According to rev-vdW-DF2, the cleavage of CHOH* into HCO* and H* on the Al/Cu-terminated (101) surface of θ-phase CuAl<sub>2</sub> has an O-H separation at the saddle point for the dissociating bond of 1.39 Å, a transition-state imaginary-mode wavenumber with immobile slab atoms, sign dropped of 1239 cm-1, a q<sub>ads</sub>(TS), net Bader charge of -1.99 e and a change in forward activation energy on including zero-point energy of -0.20 eV.